Simulation summary

| Crystal | Symmetry | System | Method | Result |
|---|---|---|---|---|
| ordered SnSe0.25S0.75Te | #8 | +1.2% shear strain between [010] and [100] | vdW-DF-cx | density of states within about 0.4 eV of the Fermi level 0.254 states/eV per atom |
| Rh4Co6NiRu | #2 | - | HSE12s | density of states within about 0.4 eV of the Fermi level 0.344 states/eV per atom; spin polarisation near the Fermi level -30.87 %; largest spin moment on one atom 2.373 μB |
| Mn2FeAl3 | #123 | - | LDA | density of states within about 0.4 eV of the Fermi level 0.940 states/eV per atom; largest spin moment on one atom 1.928 μB; magnetocrystalline anisotropy (positive for an easy axis) 0.093 meV/atom; magnetocrystalline anisotropy per volume (positive for an easy axis) 1.219 MJ/m³; orbital moment of the most magnetic element 0.065 μB |
| FeNi9Cu2 | #123 | +1.2% uniaxial strain along [001] | r²SCAN | density of states within about 0.4 eV of the Fermi level 0.896 states/eV per atom; spin polarisation near the Fermi level -64.86 %; largest spin moment on one atom 3.128 μB; energy relative to the unstrained cell 0.479 meV/atom; uniaxial stress, positive in tension 1.376 GPa |